First-principles data

Crystal; Space group; Case; Theory; Remark; Result
Ge–H bond of the Ge cluster GeH2(GeH3)–H oxidized by aqueous H2O2 in the presence of NH3; -; 3 extra waters included explicitly, relative to the preassociated etchant at 1 M, single-step oxidation path; ωB97M-V/SMD//B3LYP-D4; "this method missed its lab check; probably too high, as this functional overestimates saddles with a long O-O bond"; electronic energy of the transition state relative to the separated reactants (Ge-O forms, H-O forms, Ge-H breaks, O-O breaks and H transfer) 112.3 kJ/mol
wurtzite AlN; P6_3mc; Sr_Al center, charge 0, spin 1/2, about Cs symmetry, nucleus: Al with 4 N at 1.87 to 1.90 Å, 3.19 Å from the atom with the most spin; DFT-HSE06; the isotropic part lacks core polarization; "²⁷Al Fermi contact coupling A_iso 1.38 MHz; ²⁷Al dipolar hyperfine coupling b (A∥ = a_iso + 2b) 0.72 MHz"